Crystal; Space group; Case; Theory; Remark; Result
AgAsO3 (110) surface; C2/m; film thickness 12.2 Å; DFT (PBEsol); -; electron affinity χ 5.53 eV
YAl; Cmcm; -; r2SCAN-L; doubtful: it includes the strain energy of another functional's geometry; formation energy -0.45 eV/atom
TiCuSn4; P4/mcc; Zr_Ti, 1 of 4 replaced; DFT (PBEsol); -; energy of substitution 0.03 eV
Rh2Pd (0001) surface; P-3m1; film thickness 19.8 Å; r2SCAN+SOC; -; E_vac − EF 5.29 eV
Y5GaGe3; Cm; -; HSE06 hybrid DFT; -; calculated band-gap energy 0.00 eV
MgLa12In3; P4/mmm; -; mBEEF; -; electronic density of states near the Fermi level (within about 0.4 eV) 1.285 states/eV per atom
LaNiGe (11-20) surface; P63/mmc; film thickness 6.2 Å; DFT (PBEsol); -; E_vac − EF 3.55 eV
ScPdIn2; Cmcm; -; PBEsol+DMFT; -; "largest long-lived d-shell local moment in the paramagnetic state 0.015 Bohr magnetons; max. d-shell μ_inst 0.709 Bohr magnetons; quasiparticle mass enhancement 1/Z 1.003"